compound & space group & system & theory & remark & result \\
\hline
substitutional Hf at the Al site 2.1 Å below the Al/Co-terminated CoAl(110) surface & - & - & rev-vdW-DF2 & this method missed its lab check on pure metals & substitution energy (Hf taken from solid Hf, Al returned to solid Al) 0.27 eV; segregation energy (from the like site 4.1 Å deep, negative if this site is favored) -0.24 eV \\
In-Ga-Zn oxide (amorphous, 4:2:3 metal atomic ratio) & - & H atom (of a hydroxyl; nearest O at 0.970 and 2.37 Å; its O has Zn at 2.02 Å (which has 4 O), In at 2.21 Å (6 O), Zn at 2.26 Å (5 O)) at interstitial H (charge +1; as a hydroxyl; nearest metals Zn at 2.5 Å, Zn at 2.7 Å, Zn at 2.8 Å, In at 2.9 Å and Ga at 3.6 Å) & HSE06 on r2SCAN geometries & such values missed their lab check, which had only other elements; a learned potential made the glass & quadrupole coupling C_Q of ²H 0.289 MHz; field-gradient asymmetry η 0.01 \\
bare (110)-oriented tungsten surface & - & N atom (bonded to H and 2 Si, and to W of the surface) of intact adsorbed SiMe3(NHSiMe3), coverage 0.88 per nm² & RPBE ΔSCF on r2SCAN+rVV10 geometries & not checked against measurements; at best metastable, as a reacted form is lower & core-level N 1s binding-energy shift (relative to N bonded to H and 2 Si in gaseous SiMe3(NHSiMe3), after adding the adsorbate-free surface's work function) 0.15 eV \\
CH2N(CH2)NH2/Ir(111) & - & - & rev-vdW-DF2 & - & net Bader charge on the adsorbate 0.05 e; work function change on adsorption (one adsorbate per 1.03 nm²) -1.10 eV; highest harmonic wavenumber of the adsorbate 3382 cm-1 \\
a Ge dangling bond (backed by three Ge) near the interface of GeO2 on Ge(001) & - & 0.9 Å into the Ge from interface 1, total charge 0, reaction: Ge-H + H′2 → Ge-H′ + HH′ & HISS & one path at one site in one model; not checked against measurements & forward barrier 3.14 eV; reverse barrier 3.18 eV; reaction energy (final less initial state) -0.04 eV \\
4H polytype of CaSnO3 & - & stress-free & r2SCAN+rVV10 & not checked against measurements; the 4H hexagonal cell's phonons weren't tested & energy relative to the perovskite phase 518.5 meV per formula unit \\
2×1-reconstructed Si(001), otherwise H-terminated & - & reaction Si3H8(g) → SiH(SiH3)2* + H* (dissociative adsorption) at the two atoms of one dimer (bare Si and bare Si), 2.36 nm² cell & transition-state theory on HSE06-D3(BJ)//r2SCAN+rVV10 with a CCSD(T) cluster correction & r2SCAN+rVV10 missed its lab check on barriers & log10 of the rate constant of crossing the barrier in s⁻¹ (from the adsorbed state, 800 °C) 11.5; log10 of the rate constant of crossing the barrier in s⁻¹ (from the adsorbed state, 1000 °C) 11.8 \\
am-Ga2O3 & - & H atom (neighbours Ga at 1.56 Å (which has 3 O), Ga at 2.04 Å (3 O); nearest O at 2.55 and 2.56 Å) at an O vacancy holding one H (charge -1; as H on metal; the missing O was bonded to 3 Ga; nearest metals Ga at 1.5 Å, Ga at 1.7 Å, Ga at 2.2 Å, Ga at 2.9 Å and Ga at 3.4 Å) & r2SCAN meta-GGA & such values missed their lab check, which had only other elements; a learned potential made the glass; metals trap two of the electrons, and in HSE06 such forms are almost never as stable as charge +1; includes a lasting rearrangement of the glass & quadrupole coupling C_Q of ²H 0.080 MHz; field-gradient asymmetry η 0.17 \\
Ta3N5 & Cmcm & Sn on Ta's site, on the 8f site with 6 N neighbours at a mean 2.09 Å & r2SCAN meta-GGA & - & distance from the Sn atom to its nearest neighbour, N (charge +3) 2.02 Å; displacement of the Sn atom from the lattice site (charge +3) 0.51 Å; distance from the Sn atom to its nearest neighbour, N (charge -1) 2.02 Å; displacement of the Sn atom from the lattice site (charge -1) 0.07 Å \\
Co(CH2CHCH2)* + O* → Co(CH2CHCH)* + OH* step on the (0001) surface of Co & - & - & RPBE//rev-vdW-DF2 & - & activation barrier from the separately adsorbed reactants 1.12 eV \\
the fcc Cu(111) / about 10 Å of melt-quenched Ta2ON / fcc Cu(111) junction & - & the lowest in energy of 3 small samples, listed from the bottom up, close-packed rows parallel, the two leads twinned & r2SCAN meta-GGA & this method missed its lab check; a learned potential made the glass & rigid work of separation (at the weakest rigid cut) 2.91 J/m²; relaxed work of separation (at the weakest rigid cut) 2.71 J/m²; rigid work of separation (between the lower Cu and the Ta2ON) 3.41 J/m²; rigid work of separation (between the Ta2ON and the upper Cu) 4.31 J/m² \\
SiCl3CH3 adsorbed on Si-terminated ZrSi2(021) (axes c < a < b) & - & - & RPBE//rev-vdW-DF2 & the same calculation in rev-vdW-DF2 missed its lab check & adsorption energy (negative if bound) 0.20 eV; formation energy (against CH4(g), SiH4(g), HCl(g) and H2(g)) -1.76 eV \\
the reaction AlHCl2* → AlHCl* + Cl* on Mo(110) & - & - & r2SCAN+rVV10//rev-vdW-DF2 & this method puts whole depositions too far uphill & reaction energy (each species adsorbed separately) -0.72 eV \\
wurtzite Al0.75Sc0.25N with Mg on 4.17% of the cation sites and Si on 4.17% of the cation sites & - & stress-free, one quasi-random Al32Sc12Si2Mg2N48 cell & r2SCAN+rVV10 & - & longitudinal sound speed along c at open circuit 9.31 km/s \\
SiO2 in non-crystalline form & - & one triplet O2 molecule, at one cell's lowest site, centred 3.25 Å from the nearest atom of the undisturbed glass, closest contact O to O 3.23 Å, at rest & r2SCAN+rVV10 & a learned potential made the glass; the search can miss sites where the gas takes an electron or reacts & harmonic wavenumber of the guest with the glass held still (highest mode) 1640 cm-1; harmonic wavenumber of the guest with the glass held still (2nd highest mode) 60 cm-1; harmonic wavenumber of the guest with the glass held still (3rd highest mode) 50 cm-1; harmonic wavenumber of the guest with the glass held still (4th highest mode) 40 cm-1 \\
hydroxylated h-La2O3(0001) with 10.0 OH/nm² & - & reaction O-H* + Hf(NEtMe)4 → O-Hf(NEtMe)3* + HNEtMe (first ligand exchange), 1.20 nm² cell & RPBE//r2SCAN+rVV10 & r2SCAN+rVV10 missed its lab check on barriers; crowded by its periodic images & activation barrier (from the adsorbed state) 0.42 eV; transition-state energy (relative to the separated reactants) 1.65 eV; reverse barrier (from the adsorbed products) 1.25 eV \\
TaSn2 & Fddd & r2SCAN structure, axes a < b < c & HSE06 hybrid DFT & - & ballistic conductance per area (across the (111) plane) 0.409 ×10¹⁵ S/m² \\
amorphous In-Ga-Zn oxide (In:Ga:Zn = 3:1:1) & - & Zn atom (bonded to 4 O; 3.78 Å from the defect) at an O vacancy holding two H (charge +2; as one H on metal and a hydroxyl; the missing O was bonded to 3 In and 1 Ga; nearest metals Ga at 1.7 Å, In at 2.3 Å, In at 2.6 Å, In at 2.9 Å and In at 3.3 Å) & HSE06 on r2SCAN geometries & such values missed their lab check; a learned potential made the glass & quadrupole coupling C_Q of ⁶⁷Zn -31.2 MHz \\
gallium zinc oxide (amorphous, 2 Ga per 1 Zn) & - & O atom (bonded to 2 Ga and 1 Zn; 2.46 Å from the defect) at interstitial H (charge -1; as H on metal; nearest metals Ga at 1.7 Å, Ga at 1.8 Å, Ga at 3.2 Å, Ga at 3.3 Å and Ga at 3.6 Å) & LAK on r2SCAN geometries & such values missed their lab check; a learned potential made the glass; usually not the lowest form at this charge; includes a lasting rearrangement of the glass & quadrupole coupling C_Q of ¹⁷O 4.38 MHz \\
gas-phase DEA pathway of Mo(CO)2(N2) with Mo(CO)2⁻ as the ionic fragment and N2 as the neutral fragment & - & - & CCSD(T)//ωB97X-D3(BJ) & not checked against measurements; some of this molecule's thresholds have a large triples correction & thermochemical threshold energy at 0 K -0.20 eV \\
MgO & Fm-3m & interstitial H next to interstitial H, charge +1, spin 1/2, about D2h symmetry, nucleus: Mg with 6 O at 2.03 to 2.14 Å, 2.03 Å from the atom with the most spin, mean of 4 alike & r2SCAN on HSE06 geometries & this charge is never the stable one & quadrupole coupling eQVzz/h of ²⁵Mg -3.71 MHz; net spin on the atom (in its Voronoi cell) 0.005 electrons \\
amorphous InGaZnO4 generated with a cooling rate of 270 K/ps & - & Zn atom (bonded to 3 O; to 4 O without the defect; 1.74 Å from the defect) at an O vacancy (charge 0; the missing O was bonded to 2 In and 1 Zn; nearest metals Zn at 1.7 Å, In at 1.8 Å, In at 2.3 Å, Ga at 3.2 Å and Ga at 3.2 Å) & r2SCAN meta-GGA & not checked against measurements; a learned potential made the glass; with the core hole its sign may differ & initial-state Zn 1s binding-energy shift (relative to its element's mean in the defect-free film) 0.14 eV; initial-state Zn 1s binding-energy shift (relative to the same atom without the defect) 0.88 eV \\
CoSi2(001)/Pca2_1-ZrO2(001)/CoSi2(001) junction in short circuit with Si termination of both electrodes & - & 8 cation planes thick, fluorite-type CoSi2 strained to fit the film, abrupt single-domain model, polarization counted from cubic fluorite & r2SCAN+rVV10 & this method missed its lab check; includes any change in the interface's bonding & change in the electron barrier on polarization switching (pointing away from the electrode minus toward it) 0.03 eV; change in the electron barrier on polarization switching (pointing away from the electrode minus toward it, scaled to a thick film) 0.03 eV; effective screening length 0.002 Å \\
polar o-HfO2 with 6.25% of the cations replaced by Ce & - & (001) film at +1% biaxial strain, one quasi-random Hf30Ce2O64 cell, single domain, axis 1 the long one and 3 along the polarization as counted from fluorite & DFT (PBEsol) & not checked against measurements & piezoelectric constant e33 -1.71 C/m²; piezoelectric constant e31 -2.02 C/m²; piezoelectric constant e32 -1.52 C/m²; piezoelectric constant e15 -0.34 C/m²; piezoelectric constant e24 0.59 C/m² \\